Computed values

1. monoclinic CoGe: DFT (r2SCAN) (remark: not checked against measurements) ballistic conductance per area (across the (111) plane) 0.799 ×10¹⁵ S/m², ballistic conductance per area (mean over all planes) 0.624 ×10¹⁵ S/m²